Simulation summary

With HISS, we obtain for oxygen vacancy with incorporated fluorine near the interface between amorphous Al₂O₃ and the amorphous SiO₂ beneath it (at a depth of 2.6 Å in amorphous Al₂O₃ from interface 1) (remark: one site in one model; a metastable level in HSE06; includes a wider rearrangement of the stack; the same calculation in HSE06 missed its lab check) an E(0/-1) − EV, with EV of amorphous Al₂O₃ of 5.07 eV.